Calculated properties

When RhV3S8 (C2) is calculated with r2SCAN+rVV10, the theoretical whole band gap of the insulating spin is 0.68 eV.

When Mn5Co6Sb (Immm) is calculated with r²SCAN, the theoretical whole band gap of the insulating spin is 1.22 eV.

When Ba2MgFeO6 (Fm-3m) is calculated with r2SCAN+U, the theoretical whole band gap of the insulating spin is 1.03 eV.

We ran r²SCAN on TlNiUS3 (Cmcm) and found that its theoretical whole band gap of the insulating spin is 1.39 eV.

When La3Mn4AmO12 (Pm) is calculated with r2SCAN+U, the theoretical whole band gap of the insulating spin is 0.69 eV.

When KCuMnBr5 (C2/c) is calculated with r2SCAN+U+rVV10, the theoretical whole band gap of the insulating spin is 3.81 eV.

When K2AgPa2Se6 (C2/c) is calculated with r2SCAN+rVV10, the theoretical whole band gap of the insulating spin is 1.87 eV.

We ran r2SCAN+rVV10 on Rb2Np2PuTe6 (C2/m) and found that its theoretical whole band gap of the insulating spin is 2.40 eV.